[r2SCAN+D4] rhombohedral LaFBrI [R3m], Te_I, on 1 of 7 sublattice sites: net spin moment of the cell = 1 μB, largest spin moment on one atom = 0.632 μB
[LDA+U] dinickel orthosilicate spinel, Sn_Ni, on 1 of 8 sublattice sites: net spin moment of the cell = 14 μB, largest spin moment on one atom = 1.676 μB
[mBEEF] trigonal Ga2In4As3Sb3 [P3m1], neutral V_Sb (site 2 of 3), calculated in a cell of 36 atoms (remark: doubtful): net spin moment of the cell = 0.333 μB, largest spin moment on one atom = 0.031 μB
[r2SCAN+D4] orthorhombic Zn3MgSi2O8 [Imm2], neutral V_Zn (4-fold site), calculated in a cell of 28 atoms: net spin moment of the cell = 2 μB, largest spin moment on one atom = 0.312 μB
[r2SCAN] tetragonal CrBaS2 [P4/nmm], Y_Ba, on 1 of 8 sublattice sites (remark: doubtful): net spin moment of the cell = 0.213 μB, largest spin moment on one atom = 3.556 μB
[rMS-RPBEl] gamma-lithium tetrathiophosphate, Br_S (site 2 of 3), on 1 of 16 sublattice sites: net spin moment of the cell = 1 μB, largest spin moment on one atom = 0.277 μB
[r2SCAN] ZnTiSiO5 [Cc], In substituting for Zn, 1 in 4: net spin moment of the cell = 1 μB, largest spin moment on one atom = 0.502 μB
[BEEF-vdW] cubic trihafnium tetranitride, Li_Hf, on 1 of 12 sublattice sites (remark: doubtful): net spin moment of the cell = 0.255 μB, largest spin moment on one atom = 0.038 μB